GGA-PBEsol predicts that an ordered alloy with Si on 1 of 16 Mo sites in Mo (Im-3m) (neutral Mo15Si cell of symmetry Pm-3m, in tension along [100], other stresses relaxed) (remark: not checked against measurements; earlier instabilities weren't tested) has an ideal tensile strength (first maximum of the true stress) of 25.1 GPa, an engineering tensile strain at peak stress of 12.5 % and a solute-induced relative change in the host's ideal strength in tension of -16.6 %.
GGA-PBEsol gives a periodically ordered alloy containing 1 Ca_Cu per 16 Cu lattice sites in Cu (Fm3̄m, no. 225) (neutral Cu15Ca cell of symmetry Im-3m, in tension along [110], other stresses relaxed) (remark: not checked against measurements; earlier instabilities weren't tested) an ideal tensile strength (first maximum of the true stress) of 3.41 GPa, an engineering tensile strain at peak stress of 6.2 % and a solute-induced relative change in the host's ideal strength in tension of -39.9 %.